{"compound": "ZnSc₂SiO₆", "space_group": "I4/m", "system": "pressure: 8 GPa", "method": "DFT-LDA", "volume [Å³/atom]": 9.0}